{"compound": "Fe3Co", "space_group": "#123", "method": "r²SCAN", "modulus of rigidity (G) [GPa]": 108, "Young's modulus (Y) [GPa]": 273}
{"compound": "LaHg2Bi", "space_group": "#123", "method": "PBEsol", "modulus of rigidity (G) [GPa]": 25, "Young's modulus (Y) [GPa]": 66}
{"compound": "Cr3Si-type Mo3Al", "method": "r²SCAN", "modulus of rigidity (G) [GPa]": 130, "Young's modulus (Y) [GPa]": 330}
{"compound": "BaIrO4", "space_group": "P-1", "method": "r²SCAN", "modulus of rigidity (G) [GPa]": 23, "Young's modulus (Y) [GPa]": 63}
{"compound": "InI", "space_group": "#63", "method": "r2SCAN+rVV10", "modulus of rigidity (G) [GPa]": 11, "Young's modulus (Y) [GPa]": 27}
{"compound": "Sc2TiN3", "space_group": "#164", "method": "r²SCAN", "modulus of rigidity (G) [GPa]": 187, "Young's modulus (Y) [GPa]": 444}
{"compound": "Ga2SnTe", "space_group": "#122", "method": "r2SCAN+rVV10", "modulus of rigidity (G) [GPa]": 27, "Young's modulus (Y) [GPa]": 67}
{"compound": "Ga2GeSe", "space_group": "I-42d", "method": "r2SCAN+rVV10", "modulus of rigidity (G) [GPa]": 36, "Young's modulus (Y) [GPa]": 90}
{"compound": "Mg2Mn3O8", "space_group": "#186", "method": "r2SCAN+U", "modulus of rigidity (G) [GPa]": 74, "Young's modulus (Y) [GPa]": 192}
{"compound": "ScRhGe", "space_group": "#62", "method": "r²SCAN", "modulus of rigidity (G) [GPa]": 66, "Young's modulus (Y) [GPa]": 173}
{"compound": "Sc2TiO5", "space_group": "Pnma", "method": "r²SCAN", "modulus of rigidity (G) [GPa]": 74, "Young's modulus (Y) [GPa]": 196}
{"compound": "Y3Zr2N4", "space_group": "#164", "method": "r²SCAN", "modulus of rigidity (G) [GPa]": 75, "Young's modulus (Y) [GPa]": 194}
{"compound": "ZnV3O7", "space_group": "#62", "method": "r²SCAN", "modulus of rigidity (G) [GPa]": 38, "Young's modulus (Y) [GPa]": 98}
{"compound": "BaPbCl2F2", "space_group": "#99", "method": "r2SCAN+rVV10", "modulus of rigidity (G) [GPa]": 21, "Young's modulus (Y) [GPa]": 56}
{"compound": "Sr3BiO6", "space_group": "#148", "method": "r²SCAN", "modulus of rigidity (G) [GPa]": 26, "Young's modulus (Y) [GPa]": 71}
{"compound": "Li3AuO3", "space_group": "#136", "method": "r²SCAN", "modulus of rigidity (G) [GPa]": 35, "Young's modulus (Y) [GPa]": 93}
{"compound": "Cs2Mg3Te4", "space_group": "#72", "method": "r2SCAN+rVV10", "modulus of rigidity (G) [GPa]": 12, "Young's modulus (Y) [GPa]": 29}
{"compound": "Mn5Ga3", "space_group": "#65", "method": "r²SCAN", "modulus of rigidity (G) [GPa]": 55, "Young's modulus (Y) [GPa]": 135}
{"compound": "Al2Si2O7", "space_group": "C2/c", "method": "r2SCAN+rVV10", "modulus of rigidity (G) [GPa]": 88, "Young's modulus (Y) [GPa]": 221}
{"compound": "Ti2ON2", "space_group": "#1", "method": "r2SCAN+rVV10", "modulus of rigidity (G) [GPa]": 116, "Young's modulus (Y) [GPa]": 299}
{"compound": "V2Si2O7", "space_group": "#2", "method": "r²SCAN", "modulus of rigidity (G) [GPa]": 79, "Young's modulus (Y) [GPa]": 207}
{"compound": "YWB4", "space_group": "Pbam", "method": "r2SCAN+rVV10", "modulus of rigidity (G) [GPa]": 209, "Young's modulus (Y) [GPa]": 482}
{"compound": "Ca2InN", "space_group": "Cmcm", "method": "r2SCAN+rVV10", "modulus of rigidity (G) [GPa]": 36, "Young's modulus (Y) [GPa]": 86}
{"compound": "Ba3Pd6Pb5", "space_group": "Immm", "method": "PBEsol", "modulus of rigidity (G) [GPa]": 20, "Young's modulus (Y) [GPa]": 55}